Simulation summary

HSE06 gives a neutral Sn antisite on the Se site (next to 1 Sn and 2 Te) in a sheet of Sn₂TeSe₆ (27-atom supercell) a vertical height h between the lowest and highest atoms of 3.744 Å, a mean outward NN displacement Δr around the defect of 0.003 Å and a displacement d_max of the most displaced host atom of 0.858 Å.

r2SCAN gives a neutral Sn antisite on the Se site (next to 2 Hf and 1 Sn) in a sheet of HfSn₂S₃Se₃ (27-atom supercell) a vertical height h between the lowest and highest atoms of 3.995 Å, a mean outward NN displacement Δr around the defect of 0.100 Å and a displacement d_max of the most displaced host atom of 0.370 Å.